Calculated properties

DFT-r2SCAN gives VHfB$_{2}$ [Pmn2$_{1}$, no. 31] a density of states within about 0.2 eV of the Fermi level of 0.399 states/eV per atom.

LDA (VWN) predicts that gamma-TiCu [P4/nmm] (+0.75% biaxial strain in the (110) plane) has a density of states within about 0.2 eV of the Fermi level of 0.605 states/eV per atom and a mean Fermi velocity of 3.853 10⁵ m/s.

DFT-PBE predicts that Ni$_{3}$CoGe$_{2}$Si$_{2}$ [P4mm, no. 99] has a density of states within about 0.2 eV of the Fermi level of 0.221 states/eV per atom.

rSCAN predicts that alpha-MoSi2 [I4/mmm] has a density of states within about 0.2 eV of the Fermi level of 0.072 states/eV per atom.

DFT-PBEsol predicts that elemental antimony (Sb) [P6$_{3}$/mmc, no. 194] has a density of states within about 0.2 eV of the Fermi level of 0.665 states/eV per atom, a mean Fermi velocity of 11.25 10⁵ m/s and an energy relative to the R-3m structure of 219.6 meV/atom.

DFT-PBEsol gives MnTiSi$_{2}$ [P2$_{1}$, no. 4] (+0.5% axial strain in the [001] direction) a density of states within about 0.2 eV of the Fermi level of 0.641 states/eV per atom, a spin polarisation near the Fermi level of 5.45 %, a largest spin moment on one atom of 0.588 μB, an energy relative to the unstrained cell of 0.194 meV/atom and a uniaxial stress, positive in tension of 0.976 GPa.

r²SCAN+rVV10 predicts that rutile vanadium(IV) oxide (+2% axial strain in the [001] direction) has a density of states within about 0.2 eV of the Fermi level of 0.466 states/eV per atom, a spin polarisation near the Fermi level of 100 % and a largest spin moment on one atom of 1.122 μB.

DFT-r2SCAN gives IrCoNi2Si4 [Pm] (-3% biaxial strain in the (001) plane) a density of states within about 0.2 eV of the Fermi level of 0.326 states/eV per atom.

DFT-PBEsol predicts that Sr2NbTiO6 [I4/m] has a density of states within about 0.2 eV of the Fermi level of 0.212 states/eV per atom.

DFT-PBEsol predicts that IrPtSi2 [P21/m] has a density of states within about 0.2 eV of the Fermi level of 0.130 states/eV per atom.

DFT-r2SCAN gives Ru$_{2}$MoTi [P4/mmm, no. 123] (+3% axial strain in the [001] direction) a density of states within about 0.2 eV of the Fermi level of 0.709 states/eV per atom and a mean Fermi velocity of 4.781 10⁵ m/s.

DFT-PBE predicts that Al$_{2}$AgTi [R3m, no. 160] has a density of states within about 0.2 eV of the Fermi level of 0.687 states/eV per atom, a mean Fermi velocity of 2.900 10⁵ m/s, a Drude plasma energy (mean over directions) of 3.581 eV, a Drude plasma energy (in the basal plane) of 4.144 eV, a Drude plasma energy (along c) of 2.034 eV and a resistivity times mean free path, ρλ (mean over directions) of 17.35 10⁻¹⁶ Ω m².

PBE+D3 predicts that Sn$_{2}$Li$_{2}$C$_{3}$ [R3m, no. 160] has a density of states within about 0.2 eV of the Fermi level of 0.326 states/eV per atom.

DFT-r2SCAN gives WNb3 [P4/mmm] a density of states within about 0.2 eV of the Fermi level of 1.091 states/eV per atom.

DFT-r2SCAN predicts that Na$_{6}$CO [P$\bar{6}$m2, no. 187] has a density of states within about 0.2 eV of the Fermi level of 0.290 states/eV per atom.

DFT (LDA) predicts that bismuth monotelluride (BiTe) [P6$_{3}$/mmc, no. 194] has a density of states within about 0.2 eV of the Fermi level of 0.820 states/eV per atom and a mean Fermi velocity of 4.712 10⁵ m/s.

DFT-PBEsol gives CoFeMn$_{2}$ [Pmm2, no. 25] (+1% axial strain in the [001] direction) (remark: doubtful) a density of states within about 0.2 eV of the Fermi level of 1.107 states/eV per atom, a mean Fermi velocity of 2.826 10⁵ m/s, an energy relative to the unstrained cell of 1.452 meV/atom and a uniaxial stress, positive in tension of 4.477 GPa.

DFT-PBE predicts that Ru$_{2}$TaTi [P4/mmm, no. 123] has a density of states within about 0.2 eV of the Fermi level of 0.770 states/eV per atom and a mean Fermi velocity of 3.467 10⁵ m/s.

DFT-PBEsol gives Mo$_{2}$TaZr$_{2}$Hf [Imm2, no. 44] ((001) plane strained biaxially by -3%) a density of states within about 0.2 eV of the Fermi level of 1.020 states/eV per atom, an energy relative to the unstrained cell of 22.53 meV/atom and a mean in-plane stress, positive in tension of -6.589 GPa.

DFT-PBEsol predicts that MnP-type nickel monosilicide ((001) plane strained biaxially by -1%) has a density of states within about 0.2 eV of the Fermi level of 0.252 states/eV per atom, an energy relative to the unstrained cell of 2.366 meV/atom and a mean in-plane stress, positive in tension of -3.219 GPa.

DFT-r2SCAN gives CsCl-type LaAg [Pm$\bar{3}$m, no. 221] (+2% (001) biaxial strain, out-of-plane dimension fixed) a density of states within about 0.2 eV of the Fermi level of 0.883 states/eV per atom and a mean Fermi velocity of 5.123 10⁵ m/s.

DFT-PBE gives Pd$_{3}$PtSiGe$_{3}$ [Pm, no. 6] a density of states within about 0.2 eV of the Fermi level of 0.292 states/eV per atom.

DFT-PBEsol predicts that Cu$_{4}$RbTe$_{3}$ [P4/mmm, no. 123] has a density of states within about 0.2 eV of the Fermi level of 0.307 states/eV per atom.

DFT-PBEsol predicts that SnAgAu$_{2}$ [P$\bar{6}$m2, no. 187] ((0001) plane strained biaxially by +1.6%) has a density of states within about 0.2 eV of the Fermi level of 0.495 states/eV per atom, a mean Fermi velocity of 7.725 10⁵ m/s, an energy relative to the unstrained cell of 2.557 meV/atom and a mean in-plane stress, positive in tension of 1.148 GPa.